DFT results

* As5 Ga3 In2 (space group Imm2): GGA-PBEsol Debye temperature from elastic constants 287.0 K
* O3 Rb2 Te1 (space group P321), +0.75% equibiaxial strain in (0001): HISS calculated Eg^dir 5.514 eV, energy relative to the unstrained structure 0.462 meV/atom, mean in-plane stress (negative in compression) 0.427 GPa
* Al2 La1 Pt1 Zn1 (space group I4mm), same cell size and shape as SrPtZnAl2: r²SCAN-L density of electronic states g(E) within roughly 0.2 eV on either side of the Fermi level 0.572 states/eV per atom
* Hg7 S2 Se2 Te3 (space group R3m): Stillinger-Weber (force field) incompressibility 49 GPa
* F6 Mg1 Zn2 (space group P-31m), under 16 GPa pressure: r²SCAN cell volume per atom 9.9 A^3/atom
* In1 Lu1 O8 V2 (space group I-4m2): GGA-PBEsol directionally averaged hole effective mass (harmonic mean) 4.912 m₀, frequency of the highest optical mode at Γ in the computed cell 917.1 1/cm
* Ag1 Al1 Au2 (space group P4/mmm): HSE12s calculated energy band gap 0.00 eV
* Cd4 Hg2 S1 Se5 (space group P3m1): PET-OMat-S (machine-learned potential) incompressibility 45 GPa
* Be2 Hg1 Te4 Zn1 (space group Pmm2): N12 (remark: without LO-TO splitting) highest optical phonon frequency at Γ 447 1/cm
* As2 Co1 La1 Ni1 (space group I-4m2): GGA-PBEsol Debye temperature from elastic constants 301.6 K
* AlIn4P4Sb (space group P1): r²SCAN E_form -0.39 eV atom⁻¹
* Ba1 O9 Sr2 Zr3 (space group P4/mmm): r²SCAN calculated energy band gap 3.81 eV
* Ga6 Hf1 Zr1 (space group P4/mmm): PET-OMat-S (machine-learned potential) incompressibility 91 GPa
* Cl6 Cs1 In1 Na2 (space group R3): PET-OMAD-S (machine-learned potential) C44 7.19 GPa, VRH Poisson's ratio 0.298, polycrystalline longitudinal elastic wave velocity vl 2.937 km/s, vt (polycrystal) 1.576 km/s, Debye temperature from elastic constants 171.6 K
* Mg2 S3 Se1 Zn2 (space group P3m1), ε_[11-20] = +2%, uniaxial: GGA-PBEsol (remark: without LO-TO splitting) highest optical phonon frequency at Γ 378 1/cm
* O6 Sc2 Sn1 Zn1 (space group R3): GGA-PBEsol calculated Eg^dir 3.078 eV
* Ga2 Sb1 Se1 (space group P4/mmm): r²SCAN (remark: doubtful) softest optical mode frequency at q = 0 (negative if unstable) -81.86 1/cm
* Cd3 Hg2 S1 Se4 (space group R3m): SevenNet-l3i5 (machine-learned potential) cell volume per atom 29.5 A^3/atom
* Ag4 Ca1 P2 (space group Cmmm): GGA-PBEsol density of electronic states g(E) within roughly 0.2 eV on either side of the Fermi level 0.246 states/eV per atom
* HfIrCu (space group Cmcm), +0.8% biaxial strain in the (010) plane: HSE12+SOC cell volume per atom 16.3 A^3/atom
* Mg5ZnS2Te4 (space group P3m1), -1.2% biaxial strain in the (0001) plane: AM05 cell volume per atom 29.1 A^3/atom
* MgGaAlSe2Te2 (space group P1): SevenNet-0 (machine-learned potential) cell volume per atom 29.3 A^3/atom
* Ag1 Cu1 Na2 Se2 (space group P-6m2): GGA-PBEsol cell volume per atom 21.1 A^3/atom
* Cu2 S1 Te2 Zr1 (space group C2/m): r²SCAN softest optical mode frequency at q = 0 (negative if unstable) 40.91 1/cm, Tr(κL)/3 at 300 K 2.935 W m-1 K-1, average lattice thermal conductivity of the isotopically pure crystal at 300 K 2.952 W m-1 K-1
* MgHg2ZnS4 (space group P3m1): GGA-PBEsol (remark: doubtful) c-axis component of the lattice thermal conductivity tensor at 300 K 0.805 W m-1 K-1
* Al2 N1 P1 (space group Pmm2): GGA-PBEsol (remark: without LO-TO splitting) highest optical phonon frequency at Γ 711 1/cm
* NbCo2Cu (space group Fm-3m), +1.5% biaxial strain in the (001) plane: AM05 cell volume per atom 12.1 A^3/atom
* O1 Ti6 (space group P-31m), +1% equibiaxial strain in (11-20): r²SCAN calculated energy band gap 0.00 eV
* Ag1 Al1 Zn1 (space group P-6m2), same cell size and shape as MgAgZn: LDA (VWN) density of electronic states g(E) within roughly 0.2 eV on either side of the Fermi level 0.349 states/eV per atom, average band velocity magnitude at EF 9.331 10⁵ m/s
* Au1 Pt1 Y2 (space group P4/mmm): GGA-PBEsol (remark: without LO-TO splitting) highest optical phonon frequency at Γ 195 1/cm
* Fe1 P1 Pt1 (space group P4/nmm): RPA@PBEsol (remark: doubtful: it includes the strain energy of another functional's geometry) E_form -0.32 eV atom⁻¹
* Ga3 Rh2 Ru1 (space group P4/mmm): HSE cell volume per atom 13.4 A^3/atom